{"compound": "fcc Au(111)", "system": "11.8 Å thin film", "method": "DFT-PBEsol", "average distance from each atom to its closest neighbor [angstrom]": 2.901, "slab thickness d between the centres of the outermost atoms [angstrom]": 9.527, "shortest interatomic distance [angstrom]": 2.901}
{"compound": "Mn2CdSi", "space_group": "P4/mmm", "system": "(110) surface, 7.7 Å film", "method": "DFT-PBEsol", "average distance from each atom to its closest neighbor [angstrom]": 2.490, "slab thickness d between the centres of the outermost atoms [angstrom]": 6.222, "shortest interatomic distance [angstrom]": 2.373}
{"compound": "CoFe(001)", "space_group": "No. 74", "system": "7.9 Å thin film", "method": "DFT-PBEsol", "average distance from each atom to its closest neighbor [angstrom]": 2.378, "slab thickness d between the centres of the outermost atoms [angstrom]": 6.010, "shortest interatomic distance [angstrom]": 2.336}
{"compound": "InGaAlSb3(100)", "space_group": "No. 44", "system": "6.6 Å thin film", "method": "DFT-PBEsol", "average distance from each atom to its closest neighbor [angstrom]": 2.696, "slab thickness d between the centres of the outermost atoms [angstrom]": 5.113, "shortest interatomic distance [angstrom]": 2.652}
{"compound": "PbO-type FeTe", "system": "sheet, 3 monolayers", "method": "PBE+D3(BJ)", "average distance from each atom to its closest neighbor [angstrom]": 2.553, "separation of the outermost nuclei along the surface normal [angstrom]": 16.42, "mean layer spacing [angstrom]": 6.369}
{"compound": "FeCoB", "space_group": "Ima2", "system": "(010) surface, 5.0 Å film", "method": "DFT-PBE", "average distance from each atom to its closest neighbor [angstrom]": 1.992, "slab thickness d between the centres of the outermost atoms [angstrom]": 4.093, "shortest interatomic distance [angstrom]": 1.851}
{"compound": "orthorhombic TiNiSi", "space_group": "Pnma", "system": "(001) surface, 10.4 Å film", "method": "DFT-PBEsol", "average distance from each atom to its closest neighbor [angstrom]": 2.372, "slab thickness d between the centres of the outermost atoms [angstrom]": 9.172, "shortest interatomic distance [angstrom]": 2.248}
{"compound": "arsenopyrite FeAsS(001)", "system": "10.5 Å thin film", "method": "DFT-PBEsol", "remark": "doubtful", "average distance from each atom to its closest neighbor [angstrom]": 2.191, "slab thickness d between the centres of the outermost atoms [angstrom]": 8.740, "shortest interatomic distance [angstrom]": 2.109}
{"compound": "NbWSi4", "space_group": "C2/m", "system": "(100) surface, 8.0 Å film", "method": "DFT-PBE", "average distance from each atom to its closest neighbor [angstrom]": 2.568, "slab thickness d between the centres of the outermost atoms [angstrom]": 6.434, "shortest interatomic distance [angstrom]": 2.547}
{"compound": "hexagonal CrSi2(0001)", "system": "8.5 Å thin film", "method": "DFT-PBE", "remark": "doubtful", "average distance from each atom to its closest neighbor [angstrom]": 2.398, "slab thickness d between the centres of the outermost atoms [angstrom]": 6.462, "shortest interatomic distance [angstrom]": 2.338}
{"compound": "Ca3CdO4(110)", "space_group": "No. 123", "system": "11.9 Å thin film", "method": "DFT-PBEsol", "average distance from each atom to its closest neighbor [angstrom]": 2.328, "slab thickness d between the centres of the outermost atoms [angstrom]": 9.474, "shortest interatomic distance [angstrom]": 2.316}
{"compound": "FeB-type HfSi(100)", "system": "6.9 Å thin film", "method": "DFT-PBE", "average distance from each atom to its closest neighbor [angstrom]": 2.547, "slab thickness d between the centres of the outermost atoms [angstrom]": 5.249, "shortest interatomic distance [angstrom]": 2.438}
{"compound": "CoSO", "space_group": "No. 156", "system": "sheet, 2 monolayers", "method": "PBE+D3(BJ)", "average distance from each atom to its closest neighbor [angstrom]": 2.025, "separation of the outermost nuclei along the surface normal [angstrom]": 6.778, "mean layer spacing [angstrom]": 4.574}
{"compound": "TiTaC2(11-20)", "space_group": "No. 166", "system": "7.7 Å thin film", "method": "DFT-PBEsol", "average distance from each atom to its closest neighbor [angstrom]": 2.110, "slab thickness d between the centres of the outermost atoms [angstrom]": 6.164, "shortest interatomic distance [angstrom]": 2.035}
{"compound": "hcp Y", "space_group": "P63/mmc", "system": "(10-11) surface, 8.2 Å film", "method": "DFT-PBEsol", "average distance from each atom to its closest neighbor [angstrom]": 3.396, "slab thickness d between the centres of the outermost atoms [angstrom]": 5.634, "shortest interatomic distance [angstrom]": 3.382}
{"compound": "ThCr2Si2-type BaPd2As2", "space_group": "I4/mmm", "system": "(100) surface, 8.9 Å film", "method": "DFT-PBEsol", "average distance from each atom to its closest neighbor [angstrom]": 2.625, "slab thickness d between the centres of the outermost atoms [angstrom]": 6.991, "shortest interatomic distance [angstrom]": 2.479}
{"compound": "Bi", "system": "(11-20) film, about 9 Å thick, with As for the outermost Bi", "method": "DFT-PBE", "average distance from each atom to its closest neighbor [angstrom]": 2.611, "separation of the outermost nuclei along the surface normal [angstrom]": 5.767, "shortest interatomic distance between a substituted site and the remainder of the film [angstrom]": 2.852}
{"compound": "orthorhombic FeB4(010)", "system": "10.5 Å thin film", "method": "DFT-PBEsol", "average distance from each atom to its closest neighbor [angstrom]": 1.742, "slab thickness d between the centres of the outermost atoms [angstrom]": 9.960, "shortest interatomic distance [angstrom]": 1.631}
{"compound": "CuZr2", "system": "(001) film, around 11 angstroms thick, outermost zirconium swapped out for aluminum", "method": "DFT-PBEsol", "average distance from each atom to its closest neighbor [angstrom]": 2.670, "separation of the outermost nuclei along the surface normal [angstrom]": 8.263, "shortest interatomic distance between a substituted site and the remainder of the film [angstrom]": 2.522}
{"compound": "NbNiAl2(100)", "space_group": "No. 119", "system": "5.7 Å thin film", "method": "DFT-PBEsol", "average distance from each atom to its closest neighbor [angstrom]": 2.587, "slab thickness d between the centres of the outermost atoms [angstrom]": 3.962, "shortest interatomic distance [angstrom]": 2.540}
{"compound": "tetragonal WB(110)", "system": "6.6 Å thin film", "method": "DFT (LDA)", "average distance from each atom to its closest neighbor [angstrom]": 1.991, "slab thickness d between the centres of the outermost atoms [angstrom]": 5.348, "shortest interatomic distance [angstrom]": 1.763}
{"compound": "LuNbO4(001)", "space_group": "No. 4", "system": "10.7 Å thin film", "method": "DFT-PBE", "average distance from each atom to its closest neighbor [angstrom]": 2.008, "slab thickness d between the centres of the outermost atoms [angstrom]": 9.597, "shortest interatomic distance [angstrom]": 1.903}
{"compound": "NiSi", "system": "(001) film, around 9 angstroms thick, outermost nickel swapped out for iron", "method": "DFT-PBEsol", "average distance from each atom to its closest neighbor [angstrom]": 2.287, "separation of the outermost nuclei along the surface normal [angstrom]": 7.549, "shortest interatomic distance between a substituted site and the remainder of the film [angstrom]": 2.229}
{"compound": "HfSiTe(100)", "space_group": "No. 129", "system": "9.1 Å thin film", "method": "DFT-PBE", "average distance from each atom to its closest neighbor [angstrom]": 2.712, "slab thickness d between the centres of the outermost atoms [angstrom]": 7.938, "shortest interatomic distance [angstrom]": 2.533}
{"compound": "CuPt-type In0.5Al0.5P(11-20)", "system": "4.0 Å thin film", "method": "DFT-PBE", "average distance from each atom to its closest neighbor [angstrom]": 2.367, "slab thickness d between the centres of the outermost atoms [angstrom]": 2.655, "shortest interatomic distance [angstrom]": 2.310}
{"compound": "ferroelectric LiNbO3(11-20)", "space_group": "No. 161", "system": "10.4 Å thin film", "method": "DFT-PBE", "average distance from each atom to its closest neighbor [angstrom]": 1.882, "slab thickness d between the centres of the outermost atoms [angstrom]": 9.788, "shortest interatomic distance [angstrom]": 1.775}
{"compound": "SnPtS2Se2", "space_group": "Pm", "system": "sheet, 2 layers", "method": "PBE+D3(BJ)", "average distance from each atom to its closest neighbor [angstrom]": 2.479, "separation of the outermost nuclei along the surface normal [angstrom]": 8.315, "mean layer spacing [angstrom]": 5.391}
{"compound": "SrCd2PSb", "space_group": "P3m1", "system": "(11-20) surface, 4.5 Å film", "method": "DFT-PBEsol", "average distance from each atom to its closest neighbor [angstrom]": 2.721, "slab thickness d between the centres of the outermost atoms [angstrom]": 3.173, "shortest interatomic distance [angstrom]": 2.552}
{"compound": "Ga6TeSe5", "system": "sheet", "method": "DFT-PBE", "average distance from each atom to its closest neighbor [angstrom]": 2.494, "separation of the outermost nuclei along the surface normal [angstrom]": 5.249, "a [angstrom]": 3.879, "b-axis lattice constant [angstrom]": 22.79, "avg. distance from Te to its 3 NNs [angstrom]": 2.683, "avg. distance from Se to its 3 NNs [angstrom]": 2.513}
{"compound": "Ni2AlSb", "space_group": "Pmn21", "system": "(100) surface, 7.7 Å film", "method": "DFT-PBE", "average distance from each atom to its closest neighbor [angstrom]": 2.458, "slab thickness d between the centres of the outermost atoms [angstrom]": 6.259, "shortest interatomic distance [angstrom]": 2.406}
{"compound": "Sr2PdO3(001)", "space_group": "No. 71", "system": "6.4 Å thin film", "method": "DFT-r2SCAN", "average distance from each atom to its closest neighbor [angstrom]": 2.214, "slab thickness d between the centres of the outermost atoms [angstrom]": 4.116, "shortest interatomic distance [angstrom]": 2.003}
{"compound": "rocksalt InN(001)", "space_group": "No. 225", "system": "11.8 Å thin film", "method": "DFT-PBE", "average distance from each atom to its closest neighbor [angstrom]": 2.336, "slab thickness d between the centres of the outermost atoms [angstrom]": 9.382, "shortest interatomic distance [angstrom]": 2.331}